Cobalt in an interstitial position in monoclinic HfO2 (P2_1/c) (charge 0, spin 1/2, about C1 symmetry, nucleus: Hf with 7 O at 2.10 to 2.26 Å and 1 Co at 2.75 Å, 2.75 Å from the atom with the most spin) was studied in PBEsol on HSE06 geometries (remark: hardly checked against measurements for such a metal; the orbital term is left out, and may be large; the isotropic part lacks core polarization), where its isotropic hyperfine coupling constant of ¹⁷⁷Hf equals -2.75 MHz and its ¹⁷⁷Hf dipolar HFC A_dip (A∥ = A_iso + 2A_dip) equals -1.33 MHz.